Simulation summary

## non-crystalline In–Ga–Zn oxide with [In]:[Ga]:[Zn] = 4:2:3, O atom (bonded to 2 In and 2 Zn; 3.11 Å from the defect) at an O vacancy (charge 0; the missing O was bonded to 3 In and 1 Zn; nearest metals In at 1.7 Å, In at 2.1 Å, Zn at 2.4 Å, In at 2.7 Å and Zn at 3.1 Å)
HSE06 on r2SCAN geometries results
remark: such values missed their lab check; a learned potential made the glass; it may ionize in a larger cell
quadrupole coupling C_Q of ¹⁷O: 2.49 MHz

## amorphous In2O3, O atom (bonded to 4 In; 3.52 Å from the defect) at interstitial H (charge +1; as a hydroxyl; nearest metals In at 2.9 Å, In at 2.9 Å, In at 2.9 Å, In at 3.1 Å and In at 3.1 Å)
LAK on r2SCAN geometries results
remark: such values missed their lab check; a learned potential made the glass
quadrupole coupling C_Q of ¹⁷O: -1.80 MHz

## amorphous In-Ga-Zn oxide (In:Ga:Zn = 4:1:1), O atom (bonded to 2 In and 1 Ga; 3.78 Å from the defect) at interstitial H (charge +1; as a hydroxyl; nearest metals In at 2.7 Å, In at 2.7 Å, In at 2.8 Å, In at 3.0 Å and In at 3.1 Å)
HSE06 on r2SCAN geometries results
remark: such values missed their lab check; a learned potential made the glass; the structure isn't a minimum in HSE06; includes a lasting rearrangement of the glass
quadrupole coupling C_Q of ¹⁷O: 4.22 MHz

## In-Ga-O in the amorphous phase (In:Ga at. ratio 1:5), O atom (bonded to 1 In and 2 Ga; 2.83 Å from the defect) at an O vacancy holding one H (charge +1; as H on metal; the missing O was bonded to 3 Ga; nearest metals Ga at 1.8 Å, Ga at 1.8 Å, Ga at 2.2 Å, Ga at 3.5 Å and Ga at 3.9 Å)
LAK on r2SCAN geometries results
remark: such values missed their lab check; a learned potential made the glass
quadrupole coupling C_Q of ¹⁷O: 4.67 MHz

## low-density a-InGaZnO4 (ρ = 5.24 g/cm³), O atom (bonded to 1 In, 2 Ga and 1 Zn; 3.49 Å from the defect) at an O vacancy holding one H (charge +1; as H on metal; the missing O was bonded to 1 Ga and 2 Zn; nearest metals Ga at 1.6 Å, Zn at 2.0 Å, Zn at 2.1 Å, Zn at 3.4 Å and Ga at 3.6 Å)
r²SCAN results
remark: such values missed their lab check; a learned potential made the glass
quadrupole coupling C_Q of ¹⁷O: 3.73 MHz
field-gradient asymmetry η: 0.55

## amorphous In-Ga-Zn oxide (In:Ga:Zn = 1:3:2), O atom (bonded to 2 Ga and 1 Zn at 1.82 to 2.11 Å), defect-free, quenched sample 2
HSE06 on r2SCAN geometries results
remark: such values missed their lab check; a learned potential made the glass
quadrupole coupling C_Q of ¹⁷O: 6.11 MHz

## In-Ga-O in the amorphous phase (In:Ga at. ratio 1:2), O atom (bonded to 2 In and 2 Ga; 3.01 Å from the defect) at an O vacancy (charge +2; the missing O was bonded to 1 In and 2 Ga; nearest metals Ga at 1.8 Å, Ga at 2.2 Å, In at 2.7 Å, Ga at 3.5 Å and Ga at 3.5 Å)
r²SCAN results
remark: such values missed their lab check; a learned potential made the glass; includes a lasting rearrangement of the glass
quadrupole coupling C_Q of ¹⁷O: -3.40 MHz
field-gradient asymmetry η: 0.86

## non-crystalline In–Ga–Zn oxide with [In]:[Ga]:[Zn] = 2:1:3, O atom (bonded to 1 In and 3 Zn; 3.94 Å from the defect) at interstitial H (charge -1; as a hydroxyl; nearest metals Zn at 2.3 Å, Zn at 2.4 Å, Zn at 2.5 Å, In at 2.5 Å and Zn at 2.7 Å)
HSE06 on r2SCAN geometries results
remark: such values missed their lab check; a learned potential made the glass; it may ionize in a larger cell; metals trap two of the electrons, and in HSE06 such forms are almost never as stable as charge +1; includes a lasting rearrangement of the glass
quadrupole coupling C_Q of ¹⁷O: 2.64 MHz